DFT results

Q: What does PET-OMAD-S (machine-learned potential) give for In4GaAs2Sb3 [Cm] (-0.75% (100) biaxial strain)?
A: The average volume per atom is 30 Å3/atom.

Task: estimate the PET-OMat-S (machine-learned potential) result for Fe2PtPd [I4/mmm].
Answer: average volume per atom 13 Å3/atom

Q: What does PBEsol give for Pb2SSe [R-3m]?
A: The average volume per atom is 27 Å3/atom.

Task: estimate the PBE result for Sn4Ge3Si3 [Imm2] (+1.5% [001] uniaxial strain).
Answer: average volume per atom 28 Å3/atom

Q: What does LDA give for Pb8C7Ge [P3m1]?
A: The density of states within about 0.4 eV of the Fermi energy is 0.180 states/eV per atom.

Q: What does PET-OMat-S (machine-learned potential) give for MgMnF4 [Cmmm] (remark: without LO-TO splitting)?
A: The highest Γ-point phonon frequency is 473 1/cm.

Q: What does PBEsol give for In2GaAlS6 [R3]?
A: The mh* (harmonic average over directions) is 0.644 m_e.

Q: What does PET-MAD-S 1.6 (machine-learned potential) give for Cu7Al2Ga2 [P-6m2] (+2% [1-100] uniaxial strain)?
A: The average volume per atom is 13 Å3/atom.

Task: estimate the PBEsol+D3 result for Mg2SeTe [Pmn21].
Answer: formation energy -1.0 eV/atom

Q: What does PBE give for CdZnO2 [P-4m2] (-0.75% [100] uniaxial strain)?
A: The strain energy per atom is 0.221 meV/atom and the uniaxial normal stress (compression negative) is -0.610 GPa.

Q: What does PBEsol give for MgMnSe2 [I41/amd]?
A: The largest atomic spin magnetic moment is 4.381 μ_B.

Task: estimate the r2SCAN result for Au3In4Sn2 [P3m1].
Answer: density of states within about 0.2 eV of the Fermi energy 0.327 states/eV per atom